Simulation summary

[r2SCAN+rVV10 with HSE06 band edges] 2H-tungsten disulfide (P6₃/mmc, no. 194), Ge substituting for W, using elemental reference phases for the atomic chemical potentials (remark: not checked against measurements): formation energy (E_F = E_g/2) = 4.97 eV, stable charge state q at midgap E_F = -1 e
[r2SCAN+rVV10 with HSE06 band edges] hexagonal boron nitride, Ta substituting for B, using elemental reference phases for the atomic chemical potentials (remark: not converged with the cell's size; not checked against measurements): formation energy (E_F = E_g/2) = 5.84 eV, stable charge state q at midgap E_F = 1 e
[DFT-HSE06] zinc-blende indium phosphide, interstitial N atom, using elemental reference phases for the atomic chemical potentials (remark: a lower state may be missing; not checked against measurements): formation energy (E_F = E_g/2) = 2.81 eV, stable charge state q at midgap E_F = 0.00 e, E_f(q = +1, E_F = E_VBM) = 2.29 eV, E_f(q = 0, E_F = E_VBM) = 2.81 eV
[rev-vdW-DF2 with HSE06 band edges] w-aluminum nitride, Si substituting for Al, using elemental reference phases for the atomic chemical potentials (remark: not checked against measurements): formation energy (E_F = E_g/2) = 0.68 eV, stable charge state q at midgap E_F = 1 e
[DFT-HSE06] beta-silicon nitride (P6₃/m, no. 176), Ga substituting for Si, using elemental reference phases for the atomic chemical potentials (remark: not checked against measurements): formation energy (E_F = E_g/2) = 1.61 eV, stable charge state q at midgap E_F = -1 e, E_f(q = 0, E_F = E_VBM) = 3.85 eV, E_f(q = -1, E_F = E_VBM) = 4.50 eV
[r2SCAN with HSE06 band edges] rhombohedral barium titanate, La substituting for Ti, using elemental reference phases for the atomic chemical potentials (remark: not checked against measurements): formation energy (E_F = E_g/2) = 2.65 eV, stable charge state q at midgap E_F = -1 e
[DFT-HSE06] zircon-type hafnium silicate, P substituting for O, using elemental reference phases for the atomic chemical potentials (remark: not checked against measurements): formation energy (E_F = E_g/2) = 8.93 eV, stable charge state q at midgap E_F = 0.00 e, E_f(q = +3, E_F = E_VBM) = -0.30 eV, E_f(q = +1, E_F = E_VBM) = 5.44 eV, E_f(q = 0, E_F = E_VBM) = 8.93 eV, E_f(q = -1, E_F = E_VBM) = 12.99 eV
[rev-vdW-DF2 with HSE06 band edges] 2H-WSe2 (P63/mmc), H on Se's site, with the pure elements as reservoirs (remark: not checked against measurements): formation energy (E_F = E_g/2) = 2.73 eV, stable charge state q at midgap E_F = 0.00 e
[rev-vdW-DF2 with HSE06 band edges] CuAu-ordered AlGaAs₂, interstitial Na atom, ordered compound, μ_i set to the pure elements (remark: a lower state may be missing; not checked against measurements): formation energy (E_F = E_g/2) = 0.87 eV, stable charge state q at midgap E_F = 1 e
[rev-vdW-DF2 with HSE06 band edges] hexagonal lanthanum oxide (P3̄m1, no. 164), interstitial C atom, using elemental reference phases for the atomic chemical potentials (remark: a lower state may be missing; not checked against measurements): formation energy (E_F = E_g/2) = 4.03 eV, stable charge state q at midgap E_F = 4 e
[r2SCAN+rVV10 with HSE06 band edges] alpha-SnO (P4/nmm), interstitial W, with the pure elements as reservoirs (remark: an unsure finite-size correction; a lower state may be missing; not checked against measurements): formation energy (E_F = E_g/2) = 4.13 eV, stable charge state q at midgap E_F = 1 e
[r2SCAN+rVV10 with HSE06 band edges] zinc-blende ZnTe, interstitial Al atom, using elemental reference phases for the atomic chemical potentials (remark: a lower state may be missing; the guest may have taken a host atom's site; not checked against measurements): formation energy (E_F = E_g/2) = 2.39 eV, stable charge state q at midgap E_F = 1 e
[rev-vdW-DF2 with HSE06 band edges] YAG (YAG), interstitial Ru atom, using elemental reference phases for the atomic chemical potentials (remark: a lower state may be missing; not checked against measurements): formation energy (E_F = E_g/2) = 6.73 eV, stable charge state q at midgap E_F = 2 e
[rev-vdW-DF2 with HSE06 band edges] indium antimonide-I, Ga substituting for In, using elemental reference phases for the atomic chemical potentials (remark: an unsure finite-size correction; not checked against measurements): formation energy (E_F = E_g/2) = -0.14 eV, stable charge state q at midgap E_F = 0.00 e
[rev-vdW-DF2 with HSE06 band edges] HZO (HfZrO₄) (P1̄, no. 2), Mg substituting for Zr, ordered compound, μ_i set to the pure elements (remark: not checked against measurements): formation energy (E_F = E_g/2) = 4.12 eV, stable charge state q at midgap E_F = -2 e
[r2SCAN with HSE06 band edges] monoclinic HfO2 (P21/c), Co on Hf's site, with the pure elements as reservoirs (remark: not checked against measurements): formation energy (E_F = E_g/2) = 8.26 eV, stable charge state q at midgap E_F = -2 e